At the DFT (r2SCAN) level, trigonal La1 S3 Sc2 (P-3m1) shows a L* of 76, a CIE 1976 a* coordinate of 11, a b* value of 52 and a metric chroma C*ab of 53.

At the DFT (r2SCAN) level, orthorhombic Bi1 Cu5 Sc12 (Immm) shows an average Bader volume of Sc of 16.0 Å³, an average Bader volume of Cu of 27.9 Å³ and an average Bader volume of Bi of 43.6 Å³.